## Rb2UI2Br4 (C2/m)
r2SCAN+U results
electron density of states mass: 3.7 m_e
effective density of conduction states at 300 K: 1.8e+20 per cm³
distance to the next conduction band of its spin: 0.05 eV
distance to the conduction bottom of the other spin: 1.06 eV
hole mass: 7.1 m_e
hole density of states mass: 5.6 m_e

## monoclinic BaMn2Fe4O11 (Cc)
r2SCAN+U results
electron density of states mass: 4.1 m_e
effective density of conduction states at 300 K: 2.1e+20 per cm³
distance to the next conduction band of its spin: 0.00 eV
distance to the conduction bottom of the other spin: 0.41 eV
hole mass: 1.8 m_e
hole density of states mass: 1.5 m_e

## orthorhombic Li2Nb(PO4)2 (Pnnm)
DFT-r2SCAN results
electron density of states mass: 3.0 m_e
effective density of conduction states at 300 K: 1.3e+20 per cm³
distance to the next conduction band of its spin: 0.05 eV
hole mass: 15 m_e
hole density of states mass: 17 m_e
effective density of valence states at 300 K: 1.7e+21 per cm³

## triclinic KCo(CO3)(PO4) (P-1)
r2SCAN+U results
electron density of states mass: 2.6 m_e
effective density of conduction states at 300 K: 1.1e+20 per cm³
distance to the next conduction band of its spin: 0.16 eV
distance to the conduction bottom of the other spin: 0.45 eV
hole mass: 4.6 m_e
hole density of states mass: 4.5 m_e

## Sc2VO5 (C2)
r2SCAN+U results
electron density of states mass: 14 m_e
effective density of conduction states at 300 K: 1.3e+21 per cm³
distance to the next conduction band of its spin: 0.05 eV
hole density of states mass: 12 m_e
effective density of valence states at 300 K: 1.1e+21 per cm³
distance to the next valence band of its spin: 0.15 eV

## trigonal Li2VHO2 (P-3m1)
DFT-r2SCAN results
electron density of states mass: 9.9 m_e
effective density of conduction states at 300 K: 7.8e+20 per cm³
distance to the next conduction band of its spin: 0.85 eV
hole mass: 2.3 m_e
hole density of states mass: 11 m_e
effective density of valence states at 300 K: 9.4e+20 per cm³

## monoclinic NaCdF4 (P21/c)
DFT-r2SCAN results
electron density of states mass: 6.8 m_e
effective density of conduction states at 300 K: 4.5e+20 per cm³
distance to the next conduction band of its spin: 0.00 eV
hole mass: 5.2 m_e
hole density of states mass: 8.0 m_e
effective density of valence states at 300 K: 5.6e+20 per cm³

## monoclinic RbAg2F5 (C2/c)
DFT-r2SCAN results
electron density of states mass: 4.9 m_e
effective density of conduction states at 300 K: 2.8e+20 per cm³
distance to the next conduction band of its spin: 0.20 eV
hole mass: 5.6 m_e
hole density of states mass: 8.1 m_e
effective density of valence states at 300 K: 5.8e+20 per cm³